Computed values

We ran r²SCAN+rVV10 on Rb4GeSiSe6 in Cm, No. 8 and found that its electron mass (along b) is 0.78 m_e, its electron mass (at 20° from [101]) is 0.88 m_e and its electron mass (at 2° from [10−1]) is 3.5 m_e.

We ran r²SCAN+rVV10 on U2O3Br4 in C2/m and found that its electron mass (along c) is 3.1 m_e and its electron mass (normal to the bc plane) is 42 m_e.

When Na2TlYF8 in Pmmm, No. 47 is calculated with r²SCAN, the electron mass (along a) is 0.73 m_e, the electron mass (along b) is 1.1 m_e and the electron mass (along c) is 1.1 m_e.

We ran r²SCAN on Ca3In2(SeO3)6 in R-3c and found that its electron mass (in the ab plane) is 1.2 m_e and its electron mass (along c) is 2.2 m_e.

We ran r²SCAN on monoclinic CuF2 in P21/c, No. 14 and found that its electron mass (along c) is 2.4 m_e, its electron mass (along b) is 12 m_e and its electron mass (normal to the bc plane) is 17 m_e.

When NaMgScBr6 in P-31c is calculated with r²SCAN+rVV10, the electron mass (in the ab plane) is 7.7 m_e.

When Rb3Li3Sb2 in R-3m, No. 166 is calculated with r²SCAN+rVV10, the electron mass (in the ab plane) is 0.21 m_e and the electron mass (along c) is 0.22 m_e.

When Sr2LaTaO6 in P21/c, No. 14 is calculated with r²SCAN, the electron mass (along b) is 0.81 m_e, the electron mass (at 3° from [10−1]) is 1.1 m_e and the electron mass (at 23° from the normal to the bc plane) is 1.2 m_e.

We ran r²SCAN+U on LiPm2FeO6 in R-3, No. 148 and found that its electron mass (in the ab plane) is 4.5 m_e and its electron mass (along c) is 2.0 m_e.

We ran r²SCAN+rVV10 on Mg(N3)2·6H2O in Fmmm and found that its electron mass (along b) is 1.2 m_e, its electron mass (along a) is 2.8 m_e and its electron mass (along c) is 3.7 m_e.

When SrCaB5O9Cl·H2O in P1, No. 1 is calculated with r²SCAN, the electron mass (at 11° from [1−10]) is 0.49 m_e, the electron mass (at 10° from [111]) is 0.56 m_e and the electron mass (at 15° from the normal to the ab plane) is 0.65 m_e.

We ran r²SCAN+rVV10 on RbAuZrTe3 in P21/m, No. 11 and found that its electron mass (along b) is 0.27 m_e, its electron mass (at 9° from a) is 0.89 m_e and its electron mass (at 9° from the normal to the ab plane) is 2.6 m_e.

We ran r²SCAN+U on Ca2GaMoO6 in P21/c and found that its electron mass (along b) is 1.3 m_e, its electron mass (at 4° from the normal to the bc plane) is 6.1 m_e and its electron mass (at 4° from c) is 12 m_e.

When RbCdCrBr6 in P312, No. 149 is calculated with r²SCAN+U+rVV10, the electron mass (in the ab plane) is 10 m_e and the electron mass (along c) is 6.5 m_e.

We ran r²SCAN+rVV10 on Ba4Te2SeS in P2/m, No. 10 and found that its electron mass (at 13° from a) is 0.41 m_e, its electron mass (along b) is 0.42 m_e and its electron mass (at 13° from the normal to the ab plane) is 0.43 m_e.

We ran r²SCAN+rVV10 on RbK2AgO in P4/mmm, No. 123 and found that its electron mass (in the ab plane) is 0.50 m_e and its electron mass (along c) is 0.27 m_e.

We ran r²SCAN on Ba2Bi2O5 in P21/c, No. 14 and found that its electron mass (normal to the ab plane) is 0.45 m_e, its electron mass (along a) is 0.77 m_e and its electron mass (along b) is 0.77 m_e.

When C10H18OS4 in P21 is calculated with r²SCAN+rVV10, the electron mass (along a) is 3.3 m_e, the electron mass (along b) is 20 m_e and the electron mass (normal to the ab plane) is 33 m_e.

When Cs2ThSnTe4 in P2/m, No. 10 is calculated with r²SCAN+rVV10, the electron mass (along b) is 0.42 m_e, the electron mass (along [101]) is 0.65 m_e and the electron mass (at 8° from [10−1]) is 5.9 m_e.

When SrC2O2N2 in R3c is calculated with r²SCAN, the electron mass (in the ab plane) is 12 m_e and the electron mass (along c) is 1.4 m_e.

We ran r²SCAN on Rb2KZrOF5 in I4mm, No. 107 and found that its electron mass (in the ab plane) is 0.55 m_e and its electron mass (along c) is 0.54 m_e.

When BaBi6O4(PO4)4 in P-1, No. 2 is calculated with r²SCAN, the electron mass (at 18° from the normal to the ab plane) is 0.65 m_e, the electron mass (at 20° from [110]) is 2.5 m_e and the electron mass (at 20° from [1−10]) is 6.3 m_e.

We ran r²SCAN on Rb2Li5B7O14 in Ama2 and found that its electron mass (along a) is 0.53 m_e, its electron mass (along c) is 0.61 m_e and its electron mass (along b) is 0.78 m_e.

We ran r²SCAN+rVV10 on K2AgCl4 in P4/mmm, No. 123 and found that its electron mass (in the ab plane) is 5.0 m_e.